## HfTiO4 in I-4m2, +0.5% biaxial strain in the (110) plane
RPBE results
energy relative to the unstrained cell: 0.371 meV/atom
mean in-plane stress, positive in tension: 0.901 GPa

## NaCuSe in P4/nmm, +2.4% biaxial strain in the (110) plane, other dimensions held
DFT-PBE results
energy relative to the unstrained cell: 5.188 meV/atom
mean in-plane stress, positive in tension: 1.732 GPa

## Ga3Al5N3As5 in Cm, +1.5% biaxial strain in the (100) plane, other dimensions held
PET-OMat-S (machine-learned potential) results
energy relative to the unstrained cell: 4.393 meV/atom
mean in-plane stress, positive in tension: 2.401 GPa

## GaScO3 in Cm, +3.6% shear strain between [001] and [010]
DFT-PBEsol results
energy relative to the unstrained cell: 2.694 meV/atom
shear stress: 2.133 GPa

## Sb3As in R-3m, +3% biaxial strain in the (0001) plane
DFT-PBE results
energy relative to the unstrained cell: 14.85 meV/atom
mean in-plane stress, positive in tension: 2.534 GPa

## AlN (aluminium nitride), +3.6% uniaxial strain along [11-20], other dimensions held
MEAM (force field) results
energy relative to the unstrained cell: 11.85 meV/atom
uniaxial stress, positive in tension: 9.477 GPa

## WMoO6 in Pmm2, -4.5% biaxial strain in the (001) plane, other dimensions held
DFT-PBEsol results
remark: doubtful
energy relative to the unstrained cell: 96.51 meV/atom

## AuAg2Cu2In7 in P2, -3% biaxial strain in the (001) plane
MACE-MPA-0 (machine-learned potential) results
energy relative to the unstrained cell: 9.509 meV/atom
mean in-plane stress, positive in tension: -2.446 GPa

## rhombohedral Ba2BiSbO6, +1.6% biaxial strain in the (10-10) plane
DFT-PBEsol results
energy relative to the unstrained cell: 1.945 meV/atom
mean in-plane stress, positive in tension: 2.078 GPa

## CdZn3O4 in Cm, +1.2% biaxial strain in the (001) plane
DFT-PBEsol results
energy relative to the unstrained cell: 1.185 meV/atom
mean in-plane stress, positive in tension: 1.622 GPa

## Rb2NiTe2 in Immm, +2% uniaxial strain along [010]
DFT-PBE results
energy relative to the unstrained cell: 1.167 meV/atom
uniaxial stress, positive in tension: 0.536 GPa

## laffittite (AgHgAsS3), +0.8% biaxial strain in the (010) plane
SevenNet-0 (machine-learned potential) results
energy relative to the unstrained cell: 0.301 meV/atom
mean in-plane stress, positive in tension: 0.250 GPa

## wurtzite magnesium telluride in P6_3mc, -2.4% biaxial strain in the (0001) plane
DFT-PBEsol results
energy relative to the unstrained cell: 7.318 meV/atom
mean in-plane stress, positive in tension: -1.479 GPa

## InGa3Se3S in P3m1, -1% biaxial strain in the (0001) plane
PET-OMat-S+D3(BJ) (machine-learned potential) results
energy relative to the unstrained cell: 1.653 meV/atom
mean in-plane stress, positive in tension: -1.096 GPa

## MnP-type nickel monosilicide, -2% biaxial strain in the (001) plane
PET-OMat-S (machine-learned potential) results
energy relative to the unstrained cell: 8.320 meV/atom
mean in-plane stress, positive in tension: -5.579 GPa

## YScGaN3 in P3m1, -1% biaxial strain in the (0001) plane
PET-OMAD-S (machine-learned potential) results
energy relative to the unstrained cell: 3.126 meV/atom
mean in-plane stress, positive in tension: -4.391 GPa

## RuNiSi2 in P2_1, +2% uniaxial strain along [010]
DFT-PBEsol results
energy relative to the unstrained cell: 3.080 meV/atom
uniaxial stress, positive in tension: 4.139 GPa

## Te (tellurium) in Pm-3m, -3% uniaxial strain along [110]
rSCAN results
remark: doubtful
energy relative to the unstrained cell: 2.070 meV/atom

## C15 ZrV2 in Fd-3m, -2.4% biaxial strain in the (001) plane
MACE-MPA-0 (machine-learned potential) results
energy relative to the unstrained cell: 7.121 meV/atom
mean in-plane stress, positive in tension: -3.131 GPa

## GaB3N2P2 in Imm2, +1.6% biaxial strain in the (010) plane
DFT (LDA) results
energy relative to the unstrained cell: 6.856 meV/atom
mean in-plane stress, positive in tension: 4.887 GPa

## Co3Ni2Si10 in I4/mmm, -2.4% biaxial strain in the (110) plane
MACE-MPA-0 (machine-learned potential) results
energy relative to the unstrained cell: 9.178 meV/atom
mean in-plane stress, positive in tension: -4.736 GPa

## PbSn4S5 in I4/mmm, -0.8% biaxial strain in the (001) plane
WC results
energy relative to the unstrained cell: 1.720 meV/atom
mean in-plane stress, positive in tension: -1.421 GPa

## RbOH in Cmcm, +2% biaxial strain in the (001) plane, other dimensions held
revPBE results
remark: doubtful: it relaxed to a cell whose proportions differ from the given one's by over 8%
energy relative to the unstrained cell: 1.417 meV/atom
mean in-plane stress, positive in tension: 0.501 GPa

## 2H-ScCuO2 in P63/mmc, +1.6% biaxial strain in the (0001) plane, other dimensions held
rigid-ion Morse (force field) results
energy relative to the unstrained cell: 5.748 meV/atom
mean in-plane stress, positive in tension: 4.354 GPa